Calculated properties

Compound & Space group & System & measured & Method & Calculated E$_g$ [eV] \\
\hline
Sc$_3$InAlN$_5$ & Imm2, #44 & - & - & GGA-PBE & 1.07 \\
AlGa$_3$N$_4$(010) slab & Cm, #8 & t$_{film}$ = 6.4 Å & Al0.25Ga0.75N (alloy, amorphous): optical gap 4.1 eV (film, from transmission cutoff near 300 nm, UV-visible transmission) & HSE06@PBE & 3.18 \\